First-principles data

When the gas-phase reaction BBr3(AsH3) → BBr3 + AsH3 is calculated with PBE0-D3(BJ), the B-As bond distance to the departing ligand in the reactant complex is 2.092 Å, the total Wiberg-Mayer bond order to the leaving ligand is 0.83, the relaxed force constant (1/compliance constant) of the scissile bond is 112 N/m, the q_Bader(leaving ligand) in the reactant is 0.29 e and the non-ZPE-corrected dissociation energy to fragments in their unrelaxed geometries is 125 kJ/mol.